DFT results

Crystal; Space group; System; Method; Remark; Formation enthalpy [eV]
Fe4PtPd3; Cmmm; neutral Pt vacancy, 32-atom cell, from the pure elements; BEEF-vdW; doubtful: it includes the strain energy of another functional's geometry; 2.04